First-principles data

Crystal, Space group, System, Theory, Result, experiment
Be2Zn4Se2TeS3, Cm, -, HSE06, "mass density 4.491 g/cm^3; average distance from each atom to its closest neighbor 2.289 Å; a 20.10 Å; unit-cell parameter b 3.861 Å; cell parameter along the c axis 6.680 Å; ∠(a, c) of the conventional cell 109.4 deg", -
AgLaRu2Ge2, P4mm, -, r2SCAN, "mass density 8.460 g/cm^3; average distance from each atom to its closest neighbor 2.617 Å; a 4.278 Å; cell parameter along the c axis 6.372 Å; ⟨dNN⟩ (Ag site, 10-fold coordination) 3.130 Å", -
HfZr2Pd, P4/mmm, -, r2SCAN, "mass density 9.482 g/cm^3; average distance from each atom to its closest neighbor 2.950 Å; a 3.280 Å; cell parameter along the c axis 7.608 Å; ⟨dNN⟩ (Pd site, 12-fold coordination) 3.025 Å", -
Hf3Al2B4, R32, -, r2SCAN, mass density 9.414 g/cm^3; average distance from each atom to its closest neighbor 2.106 Å; a 5.990 Å; cell parameter along the c axis 10.78 Å; average distance between B and its 3 nearest neighbours 1.949 Å; average distance between Al and its 3 nearest neighbours 2.114 Å, -
Cs5AgCl4, I4/mmm, -, r2SCAN, "mass density 3.384 g/cm^3; average distance from each atom to its closest neighbor 3.498 Å; a 5.023 Å; cell parameter along the c axis 35.56 Å; ⟨dNN⟩ (Cl site, 6-fold coordination) 3.542 Å", -
Pb4S3Se3Te2, P3m1, -, r2SCAN+rVV10, mass density 7.087 g/cm^3; average distance from each atom to its closest neighbor 2.807 Å; a 3.936 Å; cell parameter along the c axis 24.74 Å; avg. 1NN shell distance (Pb site) 2.879 Å, -
Pd2Sn2SeS5, Cm, -, r2SCAN+rVV10, "mass density 4.790 g/cm^3; average distance from each atom to its closest neighbor 2.384 Å; a 14.80 Å; unit-cell parameter b 3.619 Å; cell parameter along the c axis 9.395 Å; ∠(a, c) of the conventional cell 108.2 deg", -
K4Na2Li2Te3Se, Fmm2, -, r2SCAN, mass density 2.996 g/cm^3; average distance from each atom to its closest neighbor 3.091 Å; a 9.773 Å; unit-cell parameter b 9.776 Å; cell parameter along the c axis 15.73 Å; average distance between Te and its 4 nearest neighbours 3.003 Å, -
MoAgNi2, Pmm2, -, r2SCAN, "mass density 10.07 g/cm^3; average distance from each atom to its closest neighbor 2.582 Å; a 2.616 Å; unit-cell parameter b 4.399 Å; cell parameter along the c axis 4.602 Å; ⟨dNN⟩ (Ag site, 12-fold coordination) 2.666 Å", -
Cs2CdGeS4, I-4, -, r2SCAN, mass density 3.903 g/cm^3; average distance from each atom to its closest neighbor 2.595 Å; a 7.513 Å; cell parameter along the c axis 8.728 Å; avg. 1NN shell distance (Cs site) 3.603 Å, -
Mg2YNbO6, R3, -, r2SCAN, "mass density 4.674 g/cm^3; average distance from each atom to its closest neighbor 2.006 Å; a 5.309 Å; cell parameter along the c axis 14.26 Å; ⟨dNN⟩ (Y site, 6-fold coordination) 2.279 Å", -
geversite (PtSb2), -, -2.25% isotropic strain within the (001) plane, r2SCAN, mass density 10.96 g/cm^3; average distance from each atom to its closest neighbor 2.655 Å; minimum distance from Sb to its nearest neighbors 2.655 Å; d_max from Sb to its first coordination shell 2.782 Å; relative change in the (001) interplanar spacing 1.082 %, unstrained PtSb2 (Pa-3): density 10.964 g/cm³ (300 K)